Simulation summary

r²SCAN gives Sc<sub>5</sub>Bi<sub>4</sub>Se (scandium bismuth selenide) in I4/mmm, #139 a formation enthalpy of -1.00 eV/atom. r2SCAN+rVV10 predicts that Ti<sub>4</sub>NbTe<sub>8</sub> (titanium niobium telluride) in C2/m, #12 has a formation enthalpy of -0.78 eV/atom. r²SCAN predicts that the Ta-Nb-Re compound Ta<sub>4</sub>NbRe<sub>3</sub> in Pmmm, #47 has a formation enthalpy of -0.40 eV/atom. r²SCAN gives Rb<sub>2</sub>Na(CO<sub>3</sub>)F in C2, #5 a formation enthalpy of -2.10 eV/atom.